DFT results

Within r2SCAN meta-GGA, Sc₄IrPt₂ in R3̄m, rhombohedral (remark: metallic, and in good metals electrons carry most of the heat) is found to have a bulk modulus divided by modulus of rigidity of 2.19, a speed of sound (longitudinal) of 4.64 km/s, a shear-wave speed cs of 2.47 km/s, a mean sound speed of 2.76 km/s, a ΘD of 307 K and a minimum phonon thermal conductivity of 0.74 W m-1 K-1. potassium aurate in Pmmm, orthorhombic was studied in HSE06 hybrid DFT, where its calculated direct gap Eg^dir equals 3.40 eV, its calculated SOC-corrected band gap equals 2.94 eV and its calculated minimum direct band gap with spin-orbit coupling equals 3.46 eV. Zr₂Cr₃Si₄ in P2₁/c, monoclinic was studied in r2SCAN meta-GGA, where its average Bader charge of Zr equals 1.42 e, its average Bader charge of Cr equals 0.46 e and its average Bader charge of Si equals -1.06 e. Sr₄PtZn₃ in Pmm2, orthorhombic was studied in r2SCAN meta-GGA, where its E_form equals -0.42 eV atom⁻¹.